Calculated properties

We ran r2SCAN meta-GGA on Y6CuAg5 in Immm, orthorhombic and found that its reflectance (λ = 450 nm) is 35 %, its reflectance (λ = 550 nm) is 39 %, its reflectance (λ = 633 nm) is 50 % and its reflectance (λ = 650 nm) is 54 %. We ran r2SCAN meta-GGA on Sr2IrAu3Ga4 in P-4m2, tetragonal and found that its reflectance (λ = 450 nm) is 54 %, its reflectance (λ = 550 nm) is 62 %, its reflectance (λ = 633 nm) is 68 % and its reflectance (λ = 650 nm) is 69 %. When Sr3Rh4Ga4 in I-43m is calculated with r2SCAN meta-GGA, the reflectance (λ = 450 nm) is 44 %, the reflectance (λ = 550 nm) is 47 %, the reflectance (λ = 633 nm) is 61 % and the reflectance (λ = 650 nm) is 60 %. When Mg2Ti2Ir3 in R-3m, rhombohedral is calculated with r2SCAN meta-GGA, the reflectance (λ = 450 nm) is 44 %, the reflectance (λ = 550 nm) is 45 %, the reflectance (λ = 633 nm) is 49 % and the reflectance (λ = 650 nm) is 50 %. When SrCa2Ag2Ge2 in R-3m, rhombohedral is calculated with r2SCAN meta-GGA, the reflectance (λ = 450 nm) is 53 %, the reflectance (λ = 550 nm) is 52 %, the reflectance (λ = 633 nm) is 46 % and the reflectance (λ = 650 nm) is 44 %. When Mg3Ga4 in Immm, orthorhombic is calculated with r2SCAN meta-GGA, the reflectance (λ = 450 nm) is 85 %, the reflectance (λ = 550 nm) is 83 %, the reflectance (λ = 633 nm) is 79 % and the reflectance (λ = 650 nm) is 79 %. When Y3Mg3RhPd2 in P-62m, hexagonal is calculated with r2SCAN meta-GGA, the reflectance (λ = 450 nm) is 47 %, the reflectance (λ = 550 nm) is 49 %, the reflectance (λ = 633 nm) is 62 % and the reflectance (λ = 650 nm) is 63 %. We ran r2SCAN meta-GGA on Zr3AuAl3 in Cmcm, orthorhombic and found that its reflectance (λ = 450 nm) is 44 %, its reflectance (λ = 550 nm) is 46 %, its reflectance (λ = 633 nm) is 49 % and its reflectance (λ = 650 nm) is 50 %. When Y4Ru3 in I-43m, cubic is calculated with r2SCAN meta-GGA, the reflectance (λ = 450 nm) is 44 %, the reflectance (λ = 550 nm) is 50 %, the reflectance (λ = 633 nm) is 53 % and the reflectance (λ = 650 nm) is 53 %. We ran r2SCAN meta-GGA on Ca2Pd2Pt4P in I4/mmm and found that its reflectance (λ = 450 nm) is 51 %, its reflectance (λ = 550 nm) is 48 %, its reflectance (λ = 633 nm) is 51 % and its reflectance (λ = 650 nm) is 51 %. When Ag8Zn2Ga in C2/m, monoclinic is calculated with r2SCAN meta-GGA, the reflectance (λ = 450 nm) is 69 %, the reflectance (λ = 550 nm) is 77 %, the reflectance (λ = 633 nm) is 85 % and the reflectance (λ = 650 nm) is 86 %. When Nb2MoRu in P4/mmm, tetragonal is calculated with r2SCAN meta-GGA, the reflectance (λ = 450 nm) is 60 %, the reflectance (λ = 550 nm) is 65 %, the reflectance (λ = 633 nm) is 68 % and the reflectance (λ = 650 nm) is 69 %.